At the LDA level, Al2Co2PtFeTi2 (P-4m2) shows a net magnetic moment of 0.09 μB/atom. According to PBE0, FeOI (P2/c) has a net magnetic moment of 0.00 μB/atom. At the HSE06 level, stannite-type CuMn2InSe4 (I-42m) (-1% uniaxial strain along [110]) shows a net magnetic moment of 0.00 μB/atom. At the BEEF-vdW level, Rh5Fe3 (P4/mmm) shows a net magnetic moment of 0.92 μB/atom. At the DD-RSH-CAM level, Ba2MnB2O6 (C2/m) (spins ferromagnetic) shows a net magnetic moment of 0.45 μB/atom. According to PBEsol, tetragonal MoO2 ((110) plane strained biaxially by -1.5%) has a net magnetic moment of 0.33 μB/atom. According to PBEsol, FeBe5 (F-43m) (uniaxial strain ∥ [001]: +1.5%) has a net magnetic moment of 0.23 μB/atom. According to AM05, CoAl7MoRu2 (Cm) has a net magnetic moment of 0.14 μB/atom. At the r2SCAN level, CoRhAg14 (Cmmm) shows a net magnetic moment of 0.13 μB/atom. At the r2SCAN level, PdNiCo10Mn8 (I4/mmm) shows a net magnetic moment of 1.88 μB/atom. At the r²SCAN+SOC level, VTe2 (P6_3mc) ((0001) plane strained biaxially by +2.25%) shows a net magnetic moment of 0.44 μB/atom. At the OFR2 level, Ga2Cr (P6/mmm) shows a net magnetic moment of 1.02 μB/atom. According to PBEsol, CrFe6Ni7 (P4/mmm) (at 1.5 GPa) has a net magnetic moment of 1.34 μB/atom. At the r2SCAN level, WCo3 (Pm-3n) shows a net magnetic moment of 0.73 μB/atom. According to HISS, MnWCo3 (Cc) (on the lattice of TaWCo3) has a net magnetic moment of 1.65 μB/atom. According to MS0, Fe3Pt2Mn3 (R-3m) (remark: not the ground state; doubtful: the run may have ended in a false, metastable or unconverged electronic or spin state) has a net magnetic moment of 2.33 μB/atom.